According to HSE, Zn on Si's site next to interstitial Ni in diamond cubic Si [Fd-3m] (charge -1, spin 1/2, about Cs symmetry, nucleus: Si with 4 Si at 2.36 Å, 8.01 Å from the atom with the most spin, mean of 2 alike) (remark: the isotropic part lacks core polarization) has a ²⁹Si isotropic hf coupling (A_xx + A_yy + A_zz)/3 of -7.99 MHz and an axial component b of the ²⁹Si hyperfine tensor (A∥ = a + 2b) of -1.33 MHz.